* BeSiAs2 in Pna21, #33: G0W0 with spin-orbit coupling calculated VBM–CBM gap 1.71 eV
* HfTi2N2 in R-3m: r2SCAN calculated VBM–CBM gap 0.00 eV
* PdIn7V8O32 in P-1: HSE06 calculated VBM–CBM gap 2.48 eV
* ZnS (zinc sulfide) in P6222, #180: G0W0 with spin-orbit coupling calculated VBM–CBM gap 2.93 eV [experimental value: ZnS (phase not stated): band gap = 3.6 eV (300 K)]
* Y2W2O7 in Cm, #8: HSE06 calculated VBM–CBM gap 0.83 eV
* Na2Sn4O9 in P-3c1, #165: HSE06 calculated VBM–CBM gap 3.42 eV
* Bi6WO12 in R-3, #148: HSE06 calculated VBM–CBM gap 3.33 eV
* LaCuSi in P63/mmc, #194: r2SCAN calculated VBM–CBM gap 0.00 eV